Computed values

optPBE-vdW predicts that cubic Cr4AgZnSe8 [F-43m] has a magnetic moment of 0.79 μB/atom. DFT (r2SCAN) gives monoclinic HgCuO [P2_1/m] a crystallographic density Dx of 9.002 g cm⁻³, an average nearest-neighbor distance of 2.055 Å, a length of lattice vector a of 5.875 Å, a lattice parameter b of 6.493 Å, a c lattice constant of 6.098 Å and a conventional unit-cell parameter β of 117.3 degrees. DFT-PBEsol gives Pb2CdSn3S6 [C2/m] a median optical transition energy of 2.366 eV. DFT (r2SCAN) gives monoclinic Ba2Au6MgTl5 [Pm] an average Mg-site bond length (4 nearest neighbors) of 2.789 Å.